r²SCAN + T-matrix and Boltzmann transport gives a nitrogen atom occupying a tellurium lattice site (N_Te) in zincblende ZnTe (charge state -1, free-carrier scattering neglected, defect concentration 1 × 10²⁰ cm⁻³) (remark: this method missed its lab check on dopants that give free carriers; the defect's scattering is probably a little low) an avg. phonon-defect relaxation rate 1/τ_def (f = 0.5 THz) of 0.12 ns⁻¹, an avg. phonon-defect relaxation rate 1/τ_def (f = 1 THz) of 3.2 ns⁻¹, an avg. phonon-defect relaxation rate 1/τ_def (f = 1.5 THz) of 31 ns⁻¹ and an avg. phonon-defect relaxation rate 1/τ_def (f = 2 THz) of 95 ns⁻¹.
r²SCAN + T-matrix and Boltzmann transport gives Co on Zn's site in ZnInGaO4 [R3m] (ordered model, neutral, 3 unpaired electrons, 1e20 defects/cm³) (remark: this method missed its lab check; leaves out scattering by the defect's spin or reorientation; the real, disordered material conducts heat much less well) an avg. phonon-defect relaxation rate 1/τ_def (f = 0.5 THz) of 0.00041 ns⁻¹, an avg. phonon-defect relaxation rate 1/τ_def (f = 1 THz) of 0.0074 ns⁻¹, an avg. phonon-defect relaxation rate 1/τ_def (f = 1.5 THz) of 0.047 ns⁻¹, an avg. phonon-defect relaxation rate 1/τ_def (f = 2 THz) of 0.17 ns⁻¹, an avg. phonon-defect relaxation rate 1/τ_def (f = 3 THz) of 6.3 ns⁻¹ and an avg. phonon-defect relaxation rate 1/τ_def (f = 4 THz) of 4.4 ns⁻¹.
r²SCAN + T-matrix and Boltzmann transport predicts that a chlorine atom occupying a carbon lattice site (Cl_C) in 4H-SiC [P63mc] (4H phase, 1×10²⁰ cm⁻³ defects on C h sites, charge state -1, without free-carrier scattering) (remark: this method missed its lab check on dopants that give free carriers; the defect's scattering is probably a little low) has an avg. phonon-defect relaxation rate 1/τ_def (f = 2 THz) of 0.19 ns⁻¹, an avg. phonon-defect relaxation rate 1/τ_def (f = 3 THz) of 1.2 ns⁻¹, an avg. phonon-defect relaxation rate 1/τ_def (f = 4 THz) of 5.4 ns⁻¹, an avg. phonon-defect relaxation rate 1/τ_def (f = 6 THz) of 110 ns⁻¹, an avg. phonon-defect relaxation rate 1/τ_def (f = 8 THz) of 180 ns⁻¹ and an avg. phonon-defect relaxation rate 1/τ_def (f = 12 THz) of 130 ns⁻¹.
HSE06 (partly with r²SCAN force constants) + T-matrix and Boltzmann transport gives a silicon atom occupying a zirconium lattice site (Si_Zr) in baddeleyite (ZrO2) (charge state 0, optimized geometry with off-center Si, 1E20 defects/cc) (remark: the same calculation in r2SCAN missed its lab check; the host's anharmonic force constants fit less well than usual) an avg. phonon-defect relaxation rate 1/τ_def (f = 1.5 THz) of 4.2 ns⁻¹, an avg. phonon-defect relaxation rate 1/τ_def (f = 2 THz) of 15 ns⁻¹, an avg. phonon-defect relaxation rate 1/τ_def (f = 3 THz) of 110 ns⁻¹, an avg. phonon-defect relaxation rate 1/τ_def (f = 4 THz) of 140 ns⁻¹, an avg. phonon-defect relaxation rate 1/τ_def (f = 6 THz) of 190 ns⁻¹ and an avg. phonon-defect relaxation rate 1/τ_def (f = 8 THz) of 190 ns⁻¹.
PBEsol (partly with r²SCAN force constants) + T-matrix and Boltzmann transport predicts that Cr on In's site in bixbyite In2O3 [Ia-3] (C2-symmetric In site, neutral, 3 unpaired electrons, 1e20 defects/cm³) (remark: the same calculation in r2SCAN missed its lab check; leaves out scattering by the defect's spin or reorientation; sensitive to a small gap between the defect's levels) has an avg. phonon-defect relaxation rate 1/τ_def (f = 0.5 THz) of 0.0087 ns⁻¹, an avg. phonon-defect relaxation rate 1/τ_def (f = 1 THz) of 0.14 ns⁻¹, an avg. phonon-defect relaxation rate 1/τ_def (f = 1.5 THz) of 0.74 ns⁻¹, an avg. phonon-defect relaxation rate 1/τ_def (f = 2 THz) of 2.7 ns⁻¹, an avg. phonon-defect relaxation rate 1/τ_def (f = 3 THz) of 17 ns⁻¹ and an avg. phonon-defect relaxation rate 1/τ_def (f = 4 THz) of 38 ns⁻¹.
HSE06 (partly with r²SCAN force constants) + T-matrix and Boltzmann transport predicts that a boron atom occupying an oxygen lattice site (B_O) in zincite (ZnO) (charge state +3, off-site B (interstitial–vacancy-like), free-carrier scattering neglected, defect concentration 1×10²⁰ cm⁻³) (remark: the same calculation in r2SCAN missed its lab check on dopants that give free carriers; the defect's scattering is probably a little low; from a small supercell, whose images affect the defect strongly; the longest shear waves are probably too slow; the force constants are rough) has an avg. phonon-defect relaxation rate 1/τ_def (f = 0.5 THz) of 0.36 ns⁻¹ and an avg. phonon-defect relaxation rate 1/τ_def (f = 1 THz) of 6.2 ns⁻¹.
r²SCAN + T-matrix and Boltzmann transport gives a nitrogen atom occupying an antimony lattice site (N_Sb) in B3 AlSb (q = -1, S = 1/2, n_def = 1 × 10²⁰ cm⁻³, no scattering by free electrons or holes) (remark: this method missed its lab check on dopants that give free carriers; the defect's scattering is probably a little low; leaves out scattering by the defect's spin or reorientation) an avg. phonon-defect relaxation rate 1/τ_def (f = 0.5 THz) of 0.15 ns⁻¹, an avg. phonon-defect relaxation rate 1/τ_def (f = 1 THz) of 3.0 ns⁻¹, an avg. phonon-defect relaxation rate 1/τ_def (f = 1.5 THz) of 16 ns⁻¹, an avg. phonon-defect relaxation rate 1/τ_def (f = 2 THz) of 45 ns⁻¹ and an avg. phonon-defect relaxation rate 1/τ_def (f = 3 THz) of 100 ns⁻¹.
HSE06 (partly with r²SCAN force constants) + T-matrix and Boltzmann transport gives Cr on Al's site in wurtzite AlN [P63mc] (neutral, 3 unpaired electrons, 1e20 defects/cm³) (remark: the same calculation in r2SCAN missed its lab check; leaves out scattering by the defect's spin or reorientation; from a small supercell, whose images affect the defect strongly; the force constants are rough) an avg. phonon-defect relaxation rate 1/τ_def (f = 2 THz) of 2.6 ns⁻¹, an avg. phonon-defect relaxation rate 1/τ_def (f = 3 THz) of 24 ns⁻¹, an avg. phonon-defect relaxation rate 1/τ_def (f = 4 THz) of 140 ns⁻¹, an avg. phonon-defect relaxation rate 1/τ_def (f = 6 THz) of 170 ns⁻¹, an avg. phonon-defect relaxation rate 1/τ_def (f = 8 THz) of 82 ns⁻¹ and an avg. phonon-defect relaxation rate 1/τ_def (f = 12 THz) of 62 ns⁻¹.